DFT results

Task: estimate the r²SCAN+rVV10 result for a shorted capacitor of tetragonal (P42/nmc) HfO2 (100) between N-ended TiN(111) electrodes (8 cation planes thick, clamped to the polar phase's lattice, pseudocubic indices, fourfold axis in the plane along the polar phase's long axis, rock-salt TiN strained to fit the film, abrupt single-domain model, at the wider of its two interfaces) (remark: not checked against measurements; an electrode reconstructed; the film reconstructed here).
Answer: interplanar distance from the film's interfacial cation layer to the nearest electrode plane 3.24 Å, buckling Δz of the first electrode plane 0.30 Å, areal Bader charge density of the nearer half of the electrode 0.46 e/nm², average atoms-in-molecules (AIM) charge q(O) of the film's outermost oxygen -1.29 e and max. height of film O above the film's terminating cation layer 0.91 Å

Task: estimate the r²SCAN+rVV10 result for a shorted capacitor of monoclinic (P21/c) Hf0.5Zr0.5O2 (001) between RuAl(110) electrodes (8 cation planes thick, ordered alloy, clamped to the polar phase's lattice, twofold axis a along the polar phase's long axis, CsCl-type RuAl strained to fit the film, abrupt single-domain model, at the wider of its two interfaces) (remark: not checked against measurements).
Answer: interplanar distance from the film's interfacial cation layer to the nearest electrode plane 2.64 Å, buckling Δz of the first electrode plane 0.41 Å, areal Bader charge density of the nearer half of the electrode 1.84 e/nm², average atoms-in-molecules (AIM) charge q(O) of the film's outermost oxygen -1.37 e and max. height of film O above the film's terminating cation layer 1.28 Å